Computed values

MACE-MPA-0 (machine-learned potential) run on Sc2Co3Cu3Au in #8 (remark: doubtful: the cell and its end members may not have kept one structure) finished: mixing enthalpy with respect to Fmmm Sc2Co3Cu4 and Fmmm Sc2Co3Au4 = -20.42 meV per atom
LDA run on Sc8As3PSe4 in #166, Cl substitutional on Se (site 1 of 2), site fraction 1/8 (remark: doubtful: it includes the strain energy of another functional's geometry) finished: substitution energy = 0.30 eV